First-principles data

(101) CaRuB surface (#129), 10.6 Å thin film | DFT-LDA | mean density of states in a window of roughly ±0.2 eV centred on EF 0.505 states/eV per atom
LaInZnTe2Se (#6) | DFT (PBEsol) | theoretical VBM–CBM gap 0.41 eV
RhCu3Ga3 (P63/m) | HISS | mean density of states in a window of roughly ±0.4 eV centred on EF 0.274 states/eV per atom
(100) Fe3C-type Pt3Si surface, 5.5 Å thin film | DFT (PBEsol) | surface energy 1.96 J m-2